Compound & Space group & Case & Method & Remark & Result \\
\hline
an extra Li atom in amorphous HfAl2O5 & - & charge +1, Fermi level at mid-gap, mean over cells' lowest sites & HSE06 on r²SCAN geometries & not checked against measurements; a learned potential made the glass; the glass settled further in some cells & dissolution energy with respect to a free Li atom -4.10 eV \\
Ni$_2$Si & Pnma & point defect Nb$_{Si}$ & PBEsol on r²SCAN geometries & not checked against measurements & Nb impurity formation energy, referenced to bulk Nb and bulk Si 2.01 eV \\
TiB2 & P6/mmm & Sn on Ti's site & RPBE on r²SCAN geometries & not checked against measurements; may not be converged with the cell's size & Sn impurity formation energy, referenced to bulk Sn and bulk Ti 7.50 eV \\
CoSi & P2$_1$3 & one B atom captured by the Co monovacancy, B next to 3 Co and 4 Si, including the vacancy's formation, B taken from α-rhombohedral B, removed Co referred to the pure element & PBEsol on rescaled r²SCAN geometries & not checked against measurements & energy of solution ΔE$_{sol}$ (ZPE not included) 3.85 eV \\
Ta interstitial in a-Al$_2$O$_3$ & - & charge +3, Fermi level at mid-gap, mean over cells' lowest sites & PBEsol on r²SCAN geometries & not checked against measurements; a learned potential made the glass & solution energy with bulk tantalum as the reference state 1.23 eV; dissolution energy with respect to a free Ta atom -7.70 eV \\
Co interstitial in a-Ge$_2$As$_3$Se$_5$ & - & charge +2, Fermi level at mid-gap, mean over cells' lowest sites & HSE06 on r²SCAN geometries & not checked against measurements; a learned potential made the glass; the guest binds to a flaw of the glass in some cells & dissolution energy with respect to a free Co atom -2.77 eV \\
ZrB$_2$ & P6/mmm & point defect Rh$_{Zr}$ & RPBE on r²SCAN geometries & not checked against measurements; may not be converged with the cell's size & Rh impurity formation energy, referenced to bulk Rh and bulk Zr 4.44 eV \\
non-crystalline GeS$_2$ & - & one HCl molecule, at one cell's lowest site, centred 3.56 Å from the nearest atom of the undisturbed glass, closest contact H to S 2.33 Å & r²SCAN+rVV10 & not checked against measurements; a learned potential made the glass; for the intact gas, which may also react with the glass & energy of solution from the gas phase (negative if energetically favourable) -0.43 eV; vibrational zero-point contribution to the solution energy E$_{sol}$ 0.03 eV \\
an extra Ir atom in borophosphosilicate glass with three B and two P to 14 Si & - & charge +1, Fermi level at mid-gap, mean over cells' lowest sites & PBEsol on r²SCAN geometries & not checked against measurements; the glass is a bond-switching model & solution energy with bulk iridium as the reference state 5.96 eV; dissolution energy with respect to a free Ir atom -2.42 eV \\
NbSi2 & P6222 & H trapped at a vacancy of Si, H next to 1 Si and 1 Nb, including the vacancy's formation, H taken from H2 gas, removed Si referred to the pure element & r²SCAN+rVV10 on rescaled r²SCAN geometries & not checked against measurements & energy of solution ΔE$_{sol}$ (ZPE not included) 2.42 eV; zero-point-corrected dissolution energy (zero-point term from r²SCAN) 2.47 eV \\
Al interstitial in a-GeSe & - & charge +2, Fermi level at mid-gap, mean over cells' lowest sites & DD-PBE0 on r²SCAN geometries & not checked against measurements; a learned potential made the glass; charge or spin leaves the guest in some cells; an electronic state is unsure & dissolution energy with respect to a free Al atom -3.72 eV \\
Ti interstitial in a-SiO$_2$ & - & charge +1, Fermi level at mid-gap, mean over cells' lowest sites & r²SCAN+rVV10 on r²SCAN geometries & not checked against measurements; a learned potential made the glass & solution energy with bulk titanium as the reference state 0.54 eV; dissolution energy with respect to a free Ti atom -4.34 eV \\
MoSi$_2$ & I4/mmm & point defect P$_{i}$, most stable site, P taken from P2 gas & r²SCAN+rVV10 on rescaled r²SCAN geometries & not checked against measurements & energy of solution ΔE$_{sol}$ (ZPE not included) 4.59 eV; zero-point-corrected dissolution energy (zero-point term from r²SCAN) 4.64 eV \\
HfB2 & P6/mmm & interstitial Mo & RPBE on r²SCAN geometries & not checked against measurements; may not be converged with the cell's size; it pushes an atom of B off its site & E$_{sol}$(Mo) vs. bulk Mo 12.44 eV \\
Ti2AlC & P63/mmc & In on C's site & PBEsol on r²SCAN geometries & not checked against measurements & solution energy of In relative to bulk In and diamond 7.67 eV \\
IrO2 & P42/mnm & Y on Ir's site & PBEsol on r²SCAN geometries & not checked against measurements & Y impurity formation energy, referenced to bulk Y and bulk Ir -5.54 eV \\